First-principles data

crystal & symmetry & case & method & B$_0$ [GPa] \\
\hline
Sc$_2$Fe$_2$Zn & Immm & - & PET-OMat-S (machine-learned potential) & 93 \\
Sr3CoPtO6 & R-3c & - & PET-OMat-S (machine-learned potential) & 110 \\
CrMnAl & I4mm & - & MACE-MPA-0 (machine-learned potential) & 150 \\
HfV$_3$ & P4/nmm & - & SevenNet-l3i5 (machine-learned potential) & 146 \\
PdLi4 & Immm & - & DFT-PBEsol & 30 \\
HfNi$_6$Ge$_6$ & P6/mmm & - & DFT-HSE06 & 168 \\
Ba$_2$PtCu & R3m & - & DFT-r2SCAN & 19 \\
AuPbTeF & P4/nmm & in the AgPbTeF lattice & DFT-PBEsol & 60 \\
C$_2$H$_8$CdI$_2$N$_4$Se$_2$ & P2$_1$/c & - & SevenNet-l3i5+D3(BJ) (machine-learned potential) & 10 \\
FeAlSn & I4mm & - & DFT-PBEsol & 128 \\
MgAgZn$_2$Te$_4$ & Ama2 & in the MgAgZn$_2$Se$_4$ lattice & DFT-r2SCAN & 70 \\
NbFe2Pd8 & C2/m & - & PET-OMat-S (machine-learned potential) & 160 \\
CuAl$_3$P$_2$Te$_2$ & P$\bar{4}$m2 & - & MACE-MPA-0 (machine-learned potential) & 67 \\
TiMo$_3$N$_4$ & P2/m & - & PET-MAD-S 1.6 (machine-learned potential) & 266 \\
VS & I41md & on the lattice of NbS & DFT-r2SCAN & 73 \\
Sc4RhCo3 & P4/mmm & - & SevenNet-l3i5 (machine-learned potential) & 136 \\